Computed values

Calculations on negative charge carriers (e⁻) in Li₄Ba₃Sn₈ [C2/m] with HSE06+SOC yield a thermopower at 300 K for a doping level of 1e+18 cm⁻³ of -40 uV/K, a thermopower at 300 K for a doping level of 1e+19 cm⁻³ of -41 uV/K, a thermopower at 300 K for a doping level of 1e+20 cm⁻³ of -40 uV/K and a thermopower at 300 K for a doping level of 1e+21 cm⁻³ of -7 uV/K.

Calculations on p-type transport in InGaN₂ [I4̄2d] with r²SCAN+SOC (remark: The undoped crystal's own electrons and holes change the coefficient by 10 μV/K or more up to 10¹⁹ per cm³ at 900 K, and the second set's often at heavier doping and lower temperature too. Those values hang on the gap, and on giving electrons and holes the same relaxation time. r2SCAN usually makes a gap too narrow. HSE06 gives these bands a gap of 1.50 eV) yield a thermopower at 300 K for a doping level of 1e+18 cm⁻³ of 607 uV/K, a thermopower at 300 K for a doping level of 1e+19 cm⁻³ of 411 uV/K, a thermopower at 300 K for a doping level of 1e+20 cm⁻³ of 229 uV/K and a thermopower at 300 K for a doping level of 1e+21 cm⁻³ of 83 uV/K.

With r²SCAN+SOC, we obtain for negative charge carriers (e⁻) in Al(OH)₂Br·2H₂O [C2/c] a thermopower at 300 K for a doping level of 1e+18 cm⁻³ of -388 uV/K, a thermopower at 300 K for a doping level of 1e+19 cm⁻³ of -199 uV/K and a thermopower at 300 K for a doping level of 1e+20 cm⁻³ of -61 uV/K.

With r²SCAN+SOC, we obtain for negative charge carriers (e⁻) in Bi₂GeS₄ [R3̄m] (remark: The undoped crystal's own electrons and holes change the coefficient by 10 μV/K or more up to 10¹⁸ per cm³ at 600 K and up to 10¹⁹ at 900 K, and the second set's often at heavier doping and lower temperature too. Those values hang on the gap, and on giving electrons and holes the same relaxation time. r2SCAN usually makes a gap too narrow. HSE06 gives these bands a gap of 0.73 eV) a thermopower at 300 K for a doping level of 1e+18 cm⁻³ of -369 uV/K, a thermopower at 300 K for a doping level of 1e+19 cm⁻³ of -186 uV/K and a thermopower at 300 K for a doping level of 1e+20 cm⁻³ of -57 uV/K.

With HSE06, we obtain for electrons in CsNdS2 [R-3m] a thermopower at 300 K for a doping level of 1e+18 cm⁻³ of -518 uV/K, a thermopower at 300 K for a doping level of 1e+19 cm⁻³ of -321 uV/K, a thermopower at 300 K for a doping level of 1e+20 cm⁻³ of -142 uV/K and a thermopower at 300 K for a doping level of 1e+21 cm⁻³ of -37 uV/K.

Calculations on p-type transport in Ba₂CaP₂ [P2₁/c] with r²SCAN+SOC yield a thermopower at 300 K for a doping level of 1e+18 cm⁻³ of 676 uV/K, a thermopower at 300 K for a doping level of 1e+19 cm⁻³ of 478 uV/K, a thermopower at 300 K for a doping level of 1e+20 cm⁻³ of 281 uV/K and a thermopower at 300 K for a doping level of 1e+21 cm⁻³ of 97 uV/K.

With r²SCAN+SOC, we obtain for negative charge carriers (e⁻) in CaSnF₆ [Fm3̄m] a thermopower at 300 K for a doping level of 1e+18 cm⁻³ of -455 uV/K, a thermopower at 300 K for a doping level of 1e+19 cm⁻³ of -261 uV/K, a thermopower at 300 K for a doping level of 1e+20 cm⁻³ of -97 uV/K and a thermopower at 300 K for a doping level of 1e+21 cm⁻³ of -23 uV/K.

Calculations on holes in CaS2O3·6H2O [P-1] with HSE06+SOC (remark: The holes are so heavy that they may hop rather than move in bands, which the calculation assumes) yield a thermopower at 300 K for a doping level of 1e+18 cm⁻³ of 790 uV/K, a thermopower at 300 K for a doping level of 1e+19 cm⁻³ of 592 uV/K, a thermopower at 300 K for a doping level of 1e+20 cm⁻³ of 393 uV/K and a thermopower at 300 K for a doping level of 1e+21 cm⁻³ of 191 uV/K.

With HSE06+SOC, we obtain for holes in KCaF3 [Pnma] (remark: The holes are so heavy that they may hop rather than move in bands, which the calculation assumes) a thermopower at 300 K for a doping level of 1e+18 cm⁻³ of 874 uV/K, a thermopower at 300 K for a doping level of 1e+19 cm⁻³ of 676 uV/K, a thermopower at 300 K for a doping level of 1e+20 cm⁻³ of 478 uV/K and a thermopower at 300 K for a doping level of 1e+21 cm⁻³ of 280 uV/K.

With HSE06+SOC, we obtain for negative charge carriers (e⁻) in Ca₄AsPO [I4mm] a thermopower at 300 K for a doping level of 1e+18 cm⁻³ of -364 uV/K, a thermopower at 300 K for a doping level of 1e+19 cm⁻³ of -178 uV/K and a thermopower at 300 K for a doping level of 1e+20 cm⁻³ of -53 uV/K.

With r²SCAN+SOC, we obtain for negative charge carriers (e⁻) in 3R-MoSe₂ (remark: The undoped crystal's own electrons and holes change the coefficient by 10 μV/K or more up to 10¹⁸ per cm³ at 900 K, and the second set's often at heavier doping and lower temperature too. Those values hang on the gap, and on giving electrons and holes the same relaxation time. r2SCAN usually makes a gap too narrow. HSE06 gives these bands a gap of 1.37 eV) a thermopower at 300 K for a doping level of 1e+18 cm⁻³ of -594 uV/K, a thermopower at 300 K for a doping level of 1e+19 cm⁻³ of -397 uV/K, a thermopower at 300 K for a doping level of 1e+20 cm⁻³ of -217 uV/K and a thermopower at 300 K for a doping level of 1e+21 cm⁻³ of -91 uV/K.

Calculations on holes in K2Ca(CO3)2 [R-3m] with r²SCAN+SOC yield a thermopower at 300 K for a doping level of 1e+18 cm⁻³ of 642 uV/K, a thermopower at 300 K for a doping level of 1e+19 cm⁻³ of 445 uV/K, a thermopower at 300 K for a doping level of 1e+20 cm⁻³ of 251 uV/K and a thermopower at 300 K for a doping level of 1e+21 cm⁻³ of 92 uV/K.

With HSE06+SOC, we obtain for electrons in CaWO4 [I41/a] a thermopower at 300 K for a doping level of 1e+18 cm⁻³ of -658 uV/K, a thermopower at 300 K for a doping level of 1e+19 cm⁻³ of -460 uV/K, a thermopower at 300 K for a doping level of 1e+20 cm⁻³ of -266 uV/K and a thermopower at 300 K for a doping level of 1e+21 cm⁻³ of -109 uV/K.

Calculations on electrons in CdIn2GeN4 [I-42m] with HSE06+SOC yield a thermopower at 300 K for a doping level of 1e+18 cm⁻³ of -221 uV/K, a thermopower at 300 K for a doping level of 1e+19 cm⁻³ of -75 uV/K and a thermopower at 300 K for a doping level of 1e+20 cm⁻³ of -22 uV/K.

With r²SCAN+SOC, we obtain for p-type transport in Rb₂SiS₃ [C2/m] a thermopower at 300 K for a doping level of 1e+18 cm⁻³ of 682 uV/K, a thermopower at 300 K for a doping level of 1e+19 cm⁻³ of 485 uV/K, a thermopower at 300 K for a doping level of 1e+20 cm⁻³ of 293 uV/K and a thermopower at 300 K for a doping level of 1e+21 cm⁻³ of 123 uV/K.

With r²SCAN+SOC, we obtain for p-type transport in YGa₂BO₆ [C2/c] a thermopower at 300 K for a doping level of 1e+18 cm⁻³ of 647 uV/K, a thermopower at 300 K for a doping level of 1e+19 cm⁻³ of 450 uV/K, a thermopower at 300 K for a doping level of 1e+20 cm⁻³ of 262 uV/K and a thermopower at 300 K for a doping level of 1e+21 cm⁻³ of 124 uV/K.